DFT results

DD-r2SCAN gives O on the P site in InP (indium monophosphide) (in its lowest form at each charge) an Ω_rel for q = +1 with E_F at the valence-band maximum of -19.9 Å^3, a relaxation volume ΔV_rel of the +1 charge state, Fermi energy at the conduction band edge of -5.8 Å^3, a linear strain dependence of the formation energy under in-plane biaxial tension on (001), defect charge +1, Fermi level pinned at the valence band edge of 80 meV/% and a linear coefficient of E_f(ε) for uniaxial stress in the [110] direction, ε > 0 in tension, charge state +1, ε_F at the VBM of 40 meV/%.

rev-vdW-DF2 gives CO adsorbed on the Ir (111) facet a nearest-neighbour C_ads–Ir_surf distance of 1.84 angstrom and a C–O bond length in the adsorbate of 1.16 angstrom.

r2SCAN+rVV10 predicts that an unsupported 8-cation-layer Hf0.5Zr0.5O2 (110) slab cleaved from the monoclinic P21/c phase (Hf and Zr in alternate planes, with 3 H2O taken up on each face per 38 Å² cell) (remark: not checked against measurements; sensitive to the arrangement of H) has an average metal–oxygen bond distance for O bonded to 3 cations on the side with the higher vacuum level of 2.09 angstrom, a mean Bader charge q_B of oxygen with 3 cation neighbours at the face where the vacuum level is higher of -1.30 e, an average bond distance d_avg on the higher-vacuum-level face for OH coordinated by 1 cation of 2.11 angstrom, a mean q_Bader of OH bound to 1 cation (face with higher E_vac) of -0.70 e, an average bond length of 2-fold cation-coordinated OH at the termination with the higher vacuum level of 2.14 angstrom and an average Bader charge of OH bridging 2 cations on the termination with the higher vacuum level of -0.68 e.

optB88-vdW//rev-vdW-DF2 gives the dissociation of adsorbed CH3CH(CH3)O into adsorbed CH3C(CH3)O and H on Cu(111) (remark: not checked against measurements) a reaction energy for separately adsorbed reactants and products of 0.60 eV.

rev-vdW-DF2 gives Cu(CH3NC(CH3)NCH2) adsorbed on Al-terminated θ-CuAl2(001) (remark: this method missed its lab check; some starts fell apart, so it may be short-lived) an E_f (vs. Cu(s), CH4(g), NH3(g), H2(g)) of 3.36 eV.

HSE06 gives Al on the Hf site paired with interstitial F in monoclinic hafnium(IV) oxide in P21/c (charge -1, spin 1/2, about C1 symmetry, nucleus: O with 3 Hf at 2.06 to 2.13 Å, 2.49 Å from the atom with the most spin) (remark: this charge is never the stable one) a smallest-magnitude principal value of the ¹⁷O hyperfine tensor of -0.46 MHz, a ¹⁷O principal hyperfine coupling constant (middle by magnitude) of -0.59 MHz, a principal component of A(¹⁷O) with the largest absolute value of -18.6 MHz and a core correction A_1c to the ¹⁷O Fermi-contact hyperfine coupling of 4.80 MHz.

PBE0-D3(BJ)/SMD//B3LYP-D4 with no outer waters predicts that the aqueous conversion of [Sr(OH)(H2O)7]⁺ (distorted square antiprismatic, singlet) to [Sr(OH)(H2O)6]⁺ (pentagonal bipyramidal, singlet) (balanced by liquid water) (remark: not checked against measurements) has a standard-state Gibbs free energy change (25 °C) of 9.5 kJ mol⁻¹.

binary-encounter-Bethe (BEB) theory on Hartree-Fock orbitals with an ωB97M-V threshold gives gaseous MoCp(CO)2 (name: dicarbonyl(cyclopentadienyl)molybdenum) (remark: not checked against measurements; its ionization threshold is unsure; Hartree-Fock's electronic state may differ from DFT's) a total electron-impact ionization cross section at 50 eV of 19.6 Å², a total electron-impact ionization cross section at 70 eV of 21.0 Å², a total electron-impact ionization cross section at 100 eV of 20.7 Å², a total electron-impact ionization cross section at 200 eV of 16.8 Å², a total electron-impact ionization cross section at 500 eV of 10.1 Å² and a total electron-impact ionization cross section at 1000 eV of 6.18 Å².

LAK on r2SCAN geometries predicts that an O atom (bonded to 1 Ga and 3 Zn; 2.30 Å from the defect) at interstitial H (charge +1; as a hydroxyl; nearest metals Ga at 2.3 Å, Zn at 2.4 Å, Zn at 2.7 Å, Zn at 2.7 Å and Ga at 3.2 Å) in amorphous In-Ga-Zn oxide (In:Ga:Zn = 1:3:2) (remark: such values missed their lab check; a learned potential made the glass) has a ¹⁷O quadrupole coupling C_Q (eQV_zz/h) of 2.69 MHz.

r2SCAN+SOC + Boltzmann transport with a constant relaxation time predicts that RuY3 in Pnma (r2SCAN structure, axes c < a < b) (remark: the same calculation in r2SCAN missed its lab check on Hall coefficients for a constant mean free path) has an ordinary R_H at 295 K (H ∥ a, low-field limit, negative if electron-like) of -7.39 ×10⁻¹⁰ m³/C, a weak-field ordinary Hall coefficient at 295 K with the magnetic field along the b axis of -7.65 ×10⁻¹⁰ m³/C, a low-field ordinary Hall coefficient R_H at 295 K for B ∥ c of 2.57 ×10⁻¹⁰ m³/C and an ordinary Hall coefficient R_0 in the weak-field limit at 295 K, averaged over directions (negative for electron-like carriers) of -4.16 ×10⁻¹⁰ m³/C.

r2SCAN + T-matrix and Boltzmann transport gives P on the In site in ZnInGaO4 (IGZO) in R3m (ordered model, charge +2, no free-carrier scattering, 1e20 defects/cm³, averaged over directions) (remark: this method missed its lab check on dopants that give free carriers; the defect's scattering is probably a little low; the real, disordered material conducts heat much less well; probably a little high, from the phonon mesh) a suppression of the phonon thermal conductivity at 300 K of 19 % and an added lattice thermal resistivity Δ(1/κ_L) at 300 K of 9.4 m K/kW.

r²SCAN predicts that an O atom (bonded to 4 In at 2.13 to 2.40 Å) in amorphous InGaZnO_x (In/Ga/Zn molar ratio 2/1/1) (defect-free, quenched sample 7) (remark: such values missed their lab check; a learned potential made the glass) has a ¹⁷O quadrupole coupling C_Q (eQV_zz/h) of 1.16 MHz and an EFG tensor asymmetry of 0.60.